clean copper (100) surface, ordered monolayer of the thiol C10H5F17S (R-SH → RS* + ½ H2, R = 1H,1H,2H,2H-perfluorodecyl) by BEEF-vdW on rev-vdW-DF2 geometries (remark: this kind of calculation missed its lab check; without the metal adatoms that real thiolates bind) → molecular areal density of lowest energy per molecule (candidates 2.25, 2.63 and 3.16) 3.16 molecules/nm²